Computed values

LaAu5Zn (I-4m2); r²SCAN; average volume per atom: 19.6 Å^3/atom
Ag6Au2Al (C2/m); r²SCAN; average net Bader charge per Ag atom: 0.00 e; average net Bader charge per Au atom: -0.87 e; average net Bader charge per Al atom: 1.72 e
Ba3MgFe2O9 (P-3m1); r²SCAN+U; heat of formation: -2.23 eV/atom
K2Cd(TeO3)2 (R-3m); r²SCAN shifted to the HSE06 gap; ordinary refractive index at 589 nm: 1.94; refractive index along the c axis at 589 nm: 1.77
Mg2Ni3Sn (R-3m); r²SCAN; bandwidth of hyperbolic dispersion: 0.00 eV; mean imaginary dielectric constant ε₂ due to interband transitions at wavelengths of 800 to 2500 nm: 47
BaAgBiS3 (P2_1/m); r²SCAN; r²SCAN bandgap excluding SOC: 1.45 eV
AgBiO3 (silver bismuthate) (C2/m); r²SCAN; Fermi-level DOS projected onto Ag 4d orbitals (per eV per Ag atom): 0.22; Fermi-level DOS projected onto Bi 6s orbitals (per eV per Bi atom): 0.003; Fermi-level DOS projected onto Bi 6p orbitals (per eV per Bi atom): 0.001; Fermi-level DOS projected onto O 2p orbitals (per eV per O atom): 0.046
K2CuCoF6 (P4/mmm); r²SCAN+U; mean atoms-in-molecules (AIM) basin volume for K: 17.5 Å^3; mean atoms-in-molecules (AIM) basin volume for Cu: 8.5 Å^3; mean atoms-in-molecules (AIM) basin volume for Co: 8.8 Å^3; mean atoms-in-molecules (AIM) basin volume for F: 13.2 Å^3